First-principles data

transition-state theory on HSE06-D3(BJ)//r²SCAN+rVV10 predicts that the reaction O-H* + InCp → O-In* + CpH (InCp = (cyclopentadienyl)indium) at a full inhibitor layer of (dimethylamino)trimethylsilane (bound by SiMe3(NMe2) + H* → SiC3H9* + C2H7N; 2.5 per nm²) on amorphous HfO2 with 6.7 OH per nm² (1.19 nm² cell, gas at 10 Pa) (remark: not checked against measurements; one patch of a glass that a learned potential made; with estimated vibrations) has a log10 of the net rate per site in s⁻¹ at 150 °C, ignoring competing reactions of -3.9, a log10 of the net rate per site in s⁻¹ at 250 °C, ignoring competing reactions of -3.1 and a log10 of the net rate per site in s⁻¹ at 350 °C, ignoring competing reactions of -2.5.

transition-state theory on rev-vdW-DF2//r²SCAN+rVV10 predicts that the reaction O-H* + Ru(EtCp)2 → O-Ru(EtCp)* + EtCpH (Ru(EtCp)2 = bis(ethylcyclopentadienyl)ruthenium) at a full inhibitor layer of (tert-butyl)(dimethylamino)dimethylsilane (bound by SiMe2(tBu)(NMe2) + H* → SiC6H15* + C2H7N; 2.1 per nm²), less one molecule per cell, on a-SiO2 slab with 4.1 surface OH per nm² (1.45 nm² supercell, gas pressure 10 Pa) (remark: not checked against measurements; a higher saddle may lie on the way; an unconfirmed saddle; one patch of a glass that a learned potential made; the slab has a lower form; with estimated vibrations) has a log10 of the net rate per site in s⁻¹ at 150 °C, ignoring competing reactions of -23.4, a log10 of the net rate per site in s⁻¹ at 250 °C, ignoring competing reactions of -19.5 and a log10 of the net rate per site in s⁻¹ at 350 °C, ignoring competing reactions of -16.9.

transition-state theory on r²SCAN+rVV10 gives the reaction [C6H15O3Si]* + Ru(PhEt)(Et-chd) → [C6H15O3Si]Ru(PhEt)* + Et-chd (Ru(PhEt)(Et-chd) = (1-ethyl-1,4-cyclohexadiene)(ethylbenzene)ruthenium) at a full inhibitor layer of trimethoxy(propyl)silane (bound by Si(nPr)(OMe)3 → SiC6H15O3* + ½ H2; 1.9 per nm²) on clean Ru(0001) (1.57 nm² supercell, gas pressure 10 Pa) (remark: not checked against measurements; a spectator ligand has slipped on or left its metal; from a constrained structure, not a true saddle; the products lie above the transition state; with estimated vibrations) a log10 of the net rate per site in s⁻¹ at 150 °C, ignoring competing reactions of -20.6, a log10 of the net rate per site in s⁻¹ at 250 °C, ignoring competing reactions of -16.3 and a log10 of the net rate per site in s⁻¹ at 350 °C, ignoring competing reactions of -13.6.

transition-state theory on optB88-vdW//r²SCAN+rVV10 predicts that the reaction Hf(NMe2)4 → C8H23HfN4* + H* (by C-H scission; Hf(NMe2)4 = tetrakis(dimethylamido)hafnium) at a full inhibitor layer of aniline (bound by aniline → C6H6N* + ½ H2; 3.7 per nm²) on clean Cu(110) (1.08 nm² supercell, gas pressure 10 Pa) (remark: not checked against measurements; assumes that the H is carried off; with estimated vibrations) has a log10 of the net rate per site in s⁻¹ at 150 °C, ignoring competing reactions of -9.3, a log10 of the net rate per site in s⁻¹ at 250 °C, ignoring competing reactions of -8.6 and a log10 of the net rate per site in s⁻¹ at 350 °C, ignoring competing reactions of -8.0.

transition-state theory on ωB97M-V//r²SCAN+rVV10 gives the reaction [C6H5O]* + Hf(NMe2)4 → NMe2* + [C6H5O]Hf(NMe2)3 (Hf(NMe2)4 = tetrakis(dimethylamido)hafnium) at a full inhibitor layer of phenol (bound by phenol → C6H5O* + H*; 1.7 per nm²), less one molecule per cell, on a-Si3N4 with an areal density of 4.3 per nm² for NH2 and 4.3 per nm² for NH (1.16 nm² supercell, gas pressure 10 Pa) (remark: not checked against measurements; from a constrained structure, not a true saddle; its edge-sharing tetrahedra may be unusually reactive; one patch of a glass that a learned potential made; the slab has a lower form; with estimated vibrations) a log10 of the net rate per site in s⁻¹ at 150 °C, ignoring competing reactions of -5.8, a log10 of the net rate per site in s⁻¹ at 250 °C, ignoring competing reactions of -5.9 and a log10 of the net rate per site in s⁻¹ at 350 °C, ignoring competing reactions of -5.9.

transition-state theory on optB88-vdW//r²SCAN+rVV10 gives the reaction [C2H5S]* + Ru(tmm)(CO)3 → [C2H5S]Ru(tmm)(CO)2* + CO (Ru(tmm)(CO)3 = tricarbonyl(trimethylenemethane)ruthenium) at a full inhibitor layer of diethyl sulfide (bound by Et2S → C2H5S* + C2H5*; 2.2 per nm²) on pristine TiN(100) (1.78 nm² supercell, gas pressure 10 Pa) (remark: not checked against measurements; a higher saddle may lie on the way; an unconfirmed saddle; other bonds change too; the separated products may be too high; with estimated vibrations) a log10 of the net rate per site in s⁻¹ at 150 °C, ignoring competing reactions of -10.3, a log10 of the net rate per site in s⁻¹ at 250 °C, ignoring competing reactions of -8.8 and a log10 of the net rate per site in s⁻¹ at 350 °C, ignoring competing reactions of -7.7.

transition-state theory on optB88-vdW//r²SCAN+rVV10 predicts that the reaction [C4H9S]* + SiH3(NiPr2) → NiPr2* + [C4H9S]SiH3 (SiH3(NiPr2) = (diisopropylamino)silane) at a full inhibitor layer of butanethiol (bound by BuSH → C4H9S* + ½ H2; 6.1 per nm²) on clean W(110) (1.48 nm² supercell, gas pressure 10 Pa) (remark: not checked against measurements; from a constrained structure, not a true saddle; the final products' energy is unknown; with estimated vibrations) has a log10 of the net rate per site in s⁻¹ at 150 °C, ignoring competing reactions of -94.9, a log10 of the net rate per site in s⁻¹ at 250 °C, ignoring competing reactions of -77.1 and a log10 of the net rate per site in s⁻¹ at 350 °C, ignoring competing reactions of -65.0.

transition-state theory on rev-vdW-DF2//r²SCAN+rVV10 gives the reaction MoO2Cl2 → MoOCl2* + O* at a full inhibitor layer of 1-octanethiol (bound by OctSH → C8H17S* + ½ H2; 5.9 per nm²), less one molecule per cell, on bare Mo(110) (1.54 nm² cell, gas at 10 Pa) (remark: not checked against measurements; from a constrained structure, not a true saddle; its electronic state is in doubt; the inhibitors move aside, over an unknown barrier; the reference layer relaxed to a lower form; the top may be a constrained point on the way into the layer; with estimated vibrations) a log10 of the net rate per site in s⁻¹ at 250 °C, ignoring competing reactions of -2.6, a log10 of the net rate per site in s⁻¹ at 400 °C, ignoring competing reactions of -2.2 and a log10 of the net rate per site in s⁻¹ at 550 °C, ignoring competing reactions of -1.8.